First-principles data

compound, symmetry, system, functional, average DOS within approximately ±0.2 eV of the Fermi level [states/eV per atom], spin polarization P close to the Fermi level [%], maximum local spin moment [Bohr magnetons]
B2Fe5, Cmmm, "(100) surface, film thickness 7.2 Å", AM05, 0.863, -43.59, 3.033